r2SCAN meta-GGA predicts that an O vacancy near the interface of amorphous SiO2 on amorphous InGaZnO4 (model 2) (3.2 Å into the amorphous InGaZnO4 from interface 1) (remark: one site in one model; one charge is only metastable; the glass itself may hold the carrier; the defect moves or rebonds away from this site; a lower state of another sort isn't counted; an unsure charge correction; a lower structure may be missing; the same calculation in HSE06 missed its lab check) has a (+2/0) charge transition level above the a-InGaZnO4 VBM of 1.98 eV.